Calculated properties

r2SCAN run on tetragonal intermetallic Sc6MnNi (space group P-4, no. 81) finished: net moment = 0.00 μB/atom
r2SCAN run on tetragonal intermetallic GdTi4Fe5 (space group P4/m, no. 83), (100) slab finished: work function = 2.83 eV
r2SCAN run on Mn4Al11 (space group P-1), no spin finished: computed band gap = 0.00 eV
r2SCAN run on monoclinic La3AgO5 (lanthanum silver oxide) (space group P2_1/m, no. 11) finished: volume = 17.8 Å³/atom
PBEsol run on Zr2Nb4Mn12Ga9C9 (space group C2/m) finished: shear modulus = 108 GPa, Young's modulus = 271 GPa
r2SCAN run on monoclinic ZrGe2N4 (space group P2_1/m, no. 11) finished: density = 5.34 g/cm³, energy above competing phases = 71 meV/atom, cohesive energy = 5.30 eV/atom
r2SCAN run on orthorhombic Pt2Al3Si (platinum aluminum silicide) (space group Pmma, no. 51) finished: shear modulus = 39 GPa, Young's modulus = 109 GPa
r²SCAN+rVV10 run on Na2MgAs2 (space group P4/mbm) finished: volume = 22.2 Å³/atom
r2SCAN run on cubic Zr3N4 (zirconium nitride) (space group Fd-3m, no. 227) finished: density = 5.74 g/cm³, energy above competing phases = 43 meV/atom, cohesive energy = 6.94 eV/atom; vs expt.: Zr3N4 (cubic (c-Zr3N4), I-43d): density = 7.15 g/cm³
r²SCAN+U run on monoclinic BaNi2HfO6 (barium nickel hafnium oxide) (space group Cm, no. 8) finished: density = 7.28 g/cm³, energy above competing phases = 61 meV/atom, states at Fermi level = 0.19 per eV per atom
AMSET (on r²SCAN's bands) run on Cu10In4Ga5AlS20 (space group P1) finished: mobility of electrons in the cell = 608.2 cm²/(V s), mobility of holes in the cell = 34.4 cm²/(V s)
r²SCAN+U run on PdV4O9 (space group P4/n) finished: energy of formation = -2.04 eV/atom